formula  system  functional  remark  d_min(F–host) [Å]  number of nearest neighbors of F
added fluorine atom in amorphous W36Si14N50  strongest binding site per cell, averaged across cells  r2SCAN  a most stable site has a host atom moved to another place, and a lower one may have been missed; a learned potential made the glass  1.79  1.7